Calculated properties

Formula, Symmetry, System, experiment, Method, Remark, Result
zinc-blende MnN, -, -, -, HSE06, doubtful, calculated VBM–CBM gap 0.48 eV
tetragonal Al5PtNi2, "I4/mmm, #139", -, -, r2SCAN, -, compression modulus 160 GPa
Ge3C2, I-4m2, -, -, r2SCAN+rVV10, -, cell parameter a 2.915 Å; c-axis lattice parameter 35.60 Å; crystallographic density Dx 5.310 g cm⁻³; ⟨dNN⟩ 1.991 Å; minimum distance from C to its nearest neighbors 1.691 Å; maximum first-shell C–neighbour separation r_max 1.931 Å
monoclinic C5H4F2OS2, "C2/c, #15", -, -, HSE06+D3(BJ), -, heat of formation -0.45 eV per atom
LiVPtZn, F-43m, on the lattice of LiNbPtZn, -, HSE06, "doubtful: a missing or small moment may come from starting with too little spin, or none", calculated VBM–CBM gap 0.75 eV
tetragonal Zr3Al2, "P4/mbm, #127", at 10 GPa, "Zr3Al2 (P42/mnm) at ambient pressure: band gap = 0 eV (metallic, no gap)", r2SCAN, -, calculated VBM–CBM gap 0.00 eV
tetragonal Mn4Fe2PbSn, "P-4m2, #115", -, -, r2SCAN, not the ground state, net magnetic moment μ 2.26 μ_B/atom
monoclinic MoNbAs3, "C2/m, #12", "(100) biaxial strain, ε∥ = -2.4%, ε⊥ = 0", -, r2SCAN, -, density of states N(E) averaged over approximately EF ± 0.2 eV 0.453 states/eV per atom; strain-induced change in total energy 18.73 meV atom⁻¹; half-trace of the in-plane stress tensor (compression negative) -7.168 GPa
MgZrNi2, Fm-3m, -, -, PBEsol, -, average volume per atom 14.7 Å³ per atom
tetragonal Pd4Zn3Al, "I4/mmm, #139", -, -, MACE-MPA-0 (machine-learned potential), doubtful: it relaxed to a cell whose proportions differ from the given one's by over 8%, lowest Γ-point phonon frequency excluding acoustic modes (imaginary reported as negative) 92.12 cm^-1
YFeIrSi2, I-4m2, -2% biaxial strain in the (001) plane, -, PBEsol, -, average volume per atom 15.0 Å³ per atom
Bi2OS2, P4/nmm, -1.5% biaxial strain in the (001) plane, -, rev-vdW-DF2, -, average volume per atom 21.6 Å³ per atom
monoclinic Ag2Cr2SnS6, "C2/c, #15", -, -, MACE-MPA-0 (machine-learned potential), -, energy relative to the C2/m ordering with 67% unlike pairs -1.279 meV atom⁻¹
orthorhombic VW3Se8, "Pmm2, #25", -, -, LDA, -, density of states N(E) averaged over approximately EF ± 0.4 eV 0.320 states/eV per atom
monoclinic Sc3Au2Al2Zn2, "Cm, #8", -, -, PBEsol, -, average volume per atom 17.5 Å³ per atom
γ-Si3N4, Fd-3m, +0.8% uniaxial strain along [110], -, GFN1-xTB (tight binding), -, hole effective mass mh* harmonically averaged over directions 0.955 m_e; strain-induced change in total energy 0.817 meV atom⁻¹; tension-positive uniaxial stress 3.610 GPa